{"compound": "Ba(NH2)2", "space_group": "I4mm", "method": "G0W0 with the Bethe-Salpeter equation (from r2SCAN)", "remark": "estimated for the indirect exciton, with the direct one at 4.50 eV", "theoretical optical gap by G0W0 and the Bethe-Salpeter equation [eV]": 3.80}
{"compound": "As₉Ce₂Sn₉", "space_group": "R3̄m, No. 166", "method": "DFT (PBE)", "volume [Å³ per atom]": 26.2}
{"compound": "Li₂N₂V", "space_group": "Ibam, No. 72", "method": "HSE06 hybrid DFT", "theoretical least direct gap [eV]": 1.04}
{"compound": "Be₁₅Cu₂Sc₂", "space_group": "R3̄m, No. 166", "method": "r2SCAN meta-GGA", "formation energy [eV per atom]": -0.19}
{"compound": "CrF₄K₂S₂", "space_group": "C2/m, No. 12", "method": "r2SCAN+rVV10", "largest atomic moment [μB]": 2.31, "magnetisation [T]": 0.00, "lead of parallel spins over the best other order [meV per magnetic atom]": -3}
{"compound": "Rb2KFeF6", "space_group": "P21/c", "method": "r2SCAN+U", "density [g/cm³]": 3.62, "energy above competing phases [meV/atom]": -19}
{"compound": "BiCdKO₄", "space_group": "P2/m, No. 10", "system": "spin-paired calculation", "method": "r2SCAN+rVV10", "bulk modulus [GPa]": 62}
{"compound": "Cl₅P", "space_group": "P4̄3m, No. 215", "system": "compare: elements", "method": "DFT (PBE)", "volume in PBE [Å³ per atom]": 31.42, "formation energy in PBE [eV per atom]": -0.641, "lab value": "Cl5P (P4/n): formation enthalpy -463 kJ/mol, or -0.8 eV/atom"}